Compound; Symmetry; System; Method; Remark; Result
blue gold (AuIn2); -; r2SCAN structure; LAK + Boltzmann transport with a constant mean free path; the same calculation in r2SCAN missed its lab check; ordinary weak-field Hall coefficient at 295 K (negative if electron-like) 1.09 ×10⁻¹⁰ m³/C
solid Hf(C5H4tBu)2Cl2; -; molecular crystal, space group P21, 2 formula units per primitive cell, hypothetical packing copied from the Ti analogue; r2SCAN-D4//rev-vdW-DF2; the same calculation in rev-vdW-DF2 missed its lab check on differences between like compounds; "static sublimation energy (no vibrations) 119.6 kJ/mol; sublimation enthalpy at 298 K (estimated as the static energy minus 2RT) 114.6 kJ/mol; D4 dispersion part of the static sublimation energy 72.9 kJ/mol"
GaAl7N8; Cm; Cd on Ga's site, an ordered alloy, with the pure elements as reservoirs; r2SCAN with HSE06 band edges; "not converged with the cell's size; not checked against measurements"; "formation energy with Fermi level in mid gap 3.14 eV; most stable charge with Fermi level in mid gap -1 e"
the reaction CCHCH2CH(O)CHC* → CCHCH(O)CH2CC* + H* on W(110); -; -; optB88-vdW//rev-vdW-DF2; not checked against measurements; reaction energy (each species adsorbed separately) -0.87 eV
β-Si3N4(0001) with 6.0 NH2 and 6.0 NH per nm²; -; "C atom (bonded to 3 H and C; one of 2 alike) of intact adsorbed AlMe2(OiPr), coverage 0.67 per nm²"; HSE06 ΔSCF on r2SCAN+rVV10 geometries; not checked against measurements; core-level C 1s binding-energy shift (relative to C bonded to 3 H and C in gaseous AlMe2(OiPr)) -1.84 eV
CuAu-ordered GaAlAs2; P-4m2; Ti on Ga's site, an ordered alloy, in the growth that favours it most, with chemical potentials relative to the elements of -1.32 eV for Ti and -0.09 eV for Ga; r2SCAN with HSE06 band edges; not checked against measurements; "formation energy with Fermi level at valence band top (charge +1) 0.91 eV; formation energy with Fermi level at valence band top (charge 0) 1.66 eV; formation energy with Fermi level at valence band top (charge -1) 3.15 eV; formation energy with Fermi level in mid gap 1.66 eV"
AlF3 on Al/Co-terminated CoAl(110); -; -; detailed balance with unit sticking on r2SCAN+rVV10//rev-vdW-DF2; "the same calculation in rev-vdW-DF2 missed its lab check on binding energies; the slab's lower magnetic state isn't used"; "log10 of the desorption rate constant in s⁻¹ (200 °C) -4.4; log10 of the desorption rate constant in s⁻¹ (300 °C) -0.7; log10 of the desorption rate constant in s⁻¹ (400 °C) 1.8"
clean (0001) facet of α-Al2O3; -; reaction AlCl3(NH3)* + NH3(g) → AlCl3(NH3)2* at a top Al atom (originally bonded to 3 O), 1.37 nm² cell; HSE06-D3(BJ)//r2SCAN+rVV10; "not checked against measurements; a state may be metastable"; reaction energy of the ligand's uptake -1.29 eV
electron-impact dissociative attachment of SbHF gas forming SbF and H⁻; -; -; B2GP-PLYP-D3(BJ)//ωB97X-D3(BJ); not checked against measurements; thermochemical threshold energy at 0 K 1.96 eV
Y/Ta co-substituted rutile TiO2 (1 Y and 1 Ta per 8 f.u., each replacing one Ti); -; lowest arrangement found, stress-free, space group Cm, the ideal rutile cell's axes a ≤ b; DFT (PBEsol); "not checked against measurements; the cell is polar, so this may be a frozen ferroelectric's response; undoped rutile TiO2 comes out much too soft; includes local shifts around the defects"; ionic polarization from formal charges 5.6 μC/cm²
Si(111) bearing one H per top Si atom, following adsorption of 3.5 H per nm²; -; 1.15 nm² cell; r2SCAN+rVV10; "a rebuilt layer, which a real surface needn't reach; this method missed its lab check on level shifts"; "highest occupied level of the slab (relative to vacuum) -5.07 eV; lowest unoccupied level of the slab (relative to vacuum) -3.72 eV"
an adlayer of CH2CHCHCH2 on Rh(111); -; 1.01 nm² cell; r2SCAN+rVV10//rev-vdW-DF2; "at best metastable in rev-vdW-DF2; a forced packing, past saturation; the slab's lower magnetic state isn't used"; mean adsorption energy per adsorbate (negative if bound) (5.0 per nm²) -1.13 eV